First-principles data

1. InGaZnO₄ in the amorphous state, O atom (bonded to 2 In and 1 Ga at 1.90 to 2.12 Å), defect-free, melt-quenched sample 4: r2SCAN with semicore states (remark: such values missed their lab check; a learned potential made the glass) ¹⁷O QCC (C_Q) 5.27 MHz